DFT results

At the PBE force theorem, mean field level, SnCrLiSe4 (P2/m) (transition: Néel) shows a mean-field T_N from force-theorem exchange parameters of 153 K.